Calculated properties

compound; space group; theory; net spin moment [Bohr magnetons per atom]
Cu2Zn3O4; P1; r²SCAN; 0.00
Sr(CF4)6(PF6)2; R-3; r2SCAN+rVV10; 0.00